Crystal  Symmetry  Case  Functional  Remark  Result  measured
ordered Sn₀.₂₅Si₀.₂₅Ge₀.₅  R3̄m  +0.75% biaxial strain in the (0001) plane  GFN1-xTB (tight binding)  -  strain-induced change in total energy 0.854 meV/atom; mean in-plane normal stress in the tension-positive convention 0.748 GPa  -
AgBrILi  R3m  -  PBE+D3(BJ)  -  volume per atom 24.7 Å³ per atom  -
TiMoVN3  Imm2  -  DFT-LDA  -  DOS within ~0.2 eV of EF 0.632 states/eV per atom  -
CaHgCl4  -  sheet  GGA-PBEsol  doubtful  wavenumber of the lowest-lying optical phonon at the Brillouin zone centre (negative if imaginary) 24.74 cm⁻¹  -
C₄Hf₃Mo₃Si₂  P3̄m1  -  revPBE  doubtful: it includes the strain energy of another functional's geometry  formation enthalpy -0.50 eV/atom  -
O₆RuSnSr₂  P4/mmm  -  HSE  -  largest single-site spin moment (m_max) 1.478 μ_B  -
Mg3V9FeSi5  P-62m  -  GGA-PBE  -  magnetic moment 0.13 μB per atom  -
Hf₂IrSi₄Ti  Pm  -1.5% uniaxial strain along [010]  r²SCAN  -  DOS within ~0.2 eV of EF 0.390 states/eV per atom; strain-induced change in total energy 1.779 meV/atom; uniaxial stress (+ tensile, − compressive) -2.540 GPa  -
Li2Cu2TiS4  I-42m  -  HSE  -  computed min. direct gap 2.676 eV  -
CoLa₂O₆Sn  Fm3̄m  at 10 GPa  r²SCAN  -  DOS within ~0.2 eV of EF 0.574 states/eV per atom; spin polarization around the Fermi energy -82.83 %; largest single-site spin moment (m_max) 2.412 μ_B  -
PbO  -  sheet  GGA-PBE  -  max. Γ phonon freq. (computed cell) 453.9 cm⁻¹  -
GeBiSb3Te7  P3m1  -  GGA-PBE  -  computed electronic band gap 0.24 eV  -
CHf₄S₅Zr₂  Cm  -  MACE-MPA-0 (machine-learned potential)  doubtful: this method may have relaxed the cell to another structure than the given one  VRH shear modulus G 58.50 GPa; aggregate Young's modulus Y (VRH) 150.2 GPa  -
Al₄As₂PSb  Amm2  -  GGA-PBE  doubtful  static εr 12.0  -
zincblende BiGa  -  -3% biaxial strain in the (110) plane, other dimensions held  PET-MAD-S 1.6 (machine-learned potential)  -  strain-induced change in total energy 19.73 meV/atom; mean in-plane normal stress in the tension-positive convention -3.531 GPa  -
tetragonal SrZrO3  I4/mcm  +2.4% biaxial strain in the (001) plane  GGA-PBEsol  -  cell parameter a 5.882 Å; lattice constant c 8.237 Å; volumetric mass density 5.287 g cm⁻³; mean distance to the closest neighbouring atom 2.200 Å; minimum distance from Sr to its nearest neighbors 2.634 Å; largest Sr–ligand distance in the first coordination shell 2.941 Å  unstrained SrZrO3 (tetragonal perovskite, I4/mcm): density 5.3 g/cm³ (1173 K, theoretical density); unstrained SrZrO3 (tetragonal, I4/mcm): a = 5.85, c = 8.295 Å (high-temperature form, above 900 C)